DFT results

Within HSEsol+SOC, potassium lutetium ruthenium hydride (KLuRuH$_{6}$) (F$\bar{4}$3m) is found to have a calculated minimum direct energy gap of 3.666 eV.
RhCd$_{2}$ intermetallic (P4/mmm) was studied in HSE06, where its D(E) averaged from about 0.4 eV below to about 0.4 eV above E$_{F}$ equals 0.247 states/eV per atom, its VRH shear modulus G equals 44.30 GPa, its Hill Young's modulus E$_{H}$ equals 114.8 GPa, its highest Γ-point phonon frequency of the simulation cell equals 223.5 cm⁻¹, its ν$_{H}$ equals 0.296 and its longitudinal sound velocity v$_{l}$ (polycrystalline) equals 4.191 km/s.
Ga2AlAs2Sb5 (R3m) was studied in LDA, where its formation energy from the elements equals 0.1 eV/atom.
Within r2SCAN, scandium indium sulfide (ScInS$_{2}$) (R$\bar{3}$m) is found to have an electron effective mass m* of 0.87 m0.
Within SOGGA, Nb$_{5}$V intermetallic (C2/m) is found to have an average volume per atom of 17 Å³/atom.
Within HSE06, hafnium titanium oxide (HfTi$_{2}$O) (Cmmm) is found to have a lowest q = 0 optical phonon frequency ν$_{opt}$ (minus sign if imaginary) of 148.3 cm⁻¹.
alpha-arsenic tritelluride (+2% (001) biaxial strain) was studied in HSE06+D3, where its largest Te–ligand distance in the first coordination shell equals 3.279 Å and its strain along the (001) plane normal equals -1.470 %.
Cl2 F2 K1 Rb1 (Cmcm) was studied in r²SCAN+D4, where its average volume per atom equals 23 Å³/atom.
Hg1 S1 Te3 Zn3 (Amm2) was studied in r2SCAN, where its average volume per atom equals 28 Å³/atom.
Within rMS-RPBEl, cesium gold gallium hydride (Cs$_{2}$AuGaH$_{6}$) (Cm) is found to have a calculated energy band gap of 3.8 eV.
Within vdW-DF, rhombohedral perovskite potassium niobium oxide (+1% (10$\bar{1}$0) biaxial strain) is found to have a strain-induced change in total energy of 0.946 meV/atom and a ⟨σ$_{∥}$⟩ (tension positive) of 0.726 GPa.
BaSiTeO6 (P-6c2) was studied in r2SCAN, where its electron effective mass m* equals 0.56 m0.
Li2LaBiSeS3 (Pm) was studied in HSE06 (remark: doubtful: it includes the strain energy of another functional's geometry), where its ΔE$_{mix}$ vs. P2/m Li$_{2}$LaBiSe$_{4}$ and P2/m Li$_{2}$LaBiS$_{4}$ equals 6.497 meV/atom.
Pb3 Se2 Sn2 Te3 (R3m) (-1.6% [1$\bar{1}$00] uniaxial strain) was studied in PBEsol, where its strain-induced change in total energy equals 1.313 meV/atom and its applied uniaxial stress (σ > 0 for tension) equals -0.853 GPa.
Cd2 S3 Se3 Zn4 (P3m1) (-0.5% (10$\bar{1}$0) biaxial strain) was studied in Stillinger-Weber (force field), where its lowest q = 0 optical phonon frequency ν$_{opt}$ (minus sign if imaginary) equals 41.36 cm⁻¹.
strontium vanadium oxide (Sr$_{3}$VO$_{4}$) (P2/c) was studied in r2SCAN (remark: without LO-TO splitting), where its highest Γ-point phonon frequency equals 484 cm⁻¹.
titanium tantalum silver carbide (TiTaAgC) (R3m) was studied in r²SCAN+rVV10, where its D(E) averaged from about 0.2 eV below to about 0.2 eV above E$_{F}$ equals 0.363 states/eV per atom, its mean magnitude of the group velocity on the Fermi surface equals 2.455 10⁵ m/s, its free-carrier plasma energy averaged over all directions equals 1.981 eV, its ω$_{p}$ (basal plane) equals 2.148 eV, its Drude plasma frequency for light polarized along c equals 1.595 eV and its bulk resistivity × MFP, directional mean equals 41.42 10⁻¹⁶ Ω m².
barium magnesium zirconium selenide (BaMgZrSe$_{4}$) (P4/nbm) (+2.4% (001) biaxial strain) was studied in r2SCAN, where its average volume per atom equals 34 Å³/atom.
Within PBEsol, C1 N2 Nb2 V1 (Cm) is found to have an a-axis length of 7.510 Å, a unit cell dimension b of 2.911 Å, a length of lattice vector c of 5.715 Å, a density of 7.558 g/cm3, a mean NN distance of 2.123 Å and a β angle of the conventional unit cell of 103.2 degrees.
Within r2SCAN, Mg$_{2}$Sc$_{2}$Rh$_{3}$ intermetallic (R$\bar{3}$m) is found to have an average volume per atom of 18 Å³/atom.
Hg5 Mg1 Se4 Te2 (P3m1) (+2% (0001) biaxial strain) was studied in LDA, where its strain-induced change in total energy equals 5.957 meV/atom and its ⟨σ$_{∥}$⟩ (tension positive) equals 1.627 GPa.
sodium tetraselenophosphate (Pmn2$_{1}$) was studied in PET-MAD-S 1.6 (machine-learned potential), where its VRH shear modulus G equals 4.48 GPa, its Hill Young's modulus E$_{H}$ equals 12.57 GPa, its ν$_{H}$ equals 0.403, its longitudinal sound velocity v$_{l}$ (polycrystalline) equals 3.090 km/s, its aggregate shear-wave velocity V$_{S}$ equals 1.243 km/s and its elastic Debye temperature θ$_{D}$ equals 135.2 K.
C3 I1 N1 (P2$_{1}$/m) was studied in LDA, where its average volume per atom equals 19 Å³/atom.
lithium orthoniobate (I4/mmm) (+0.75% (110) biaxial strain) was studied in vdW-DF2, where its strain-induced change in total energy equals 0.701 meV/atom and its ⟨σ$_{∥}$⟩ (tension positive) equals 1.510 GPa.